G0W0 with the Wannier-Mott model (from r²SCAN) predicts that chalcopyrite BeGeAs2 (remark: with the binding by the Wannier-Mott model) has an energy of the lowest direct exciton by G0W0 and the Bethe-Salpeter equation of 1.86 eV.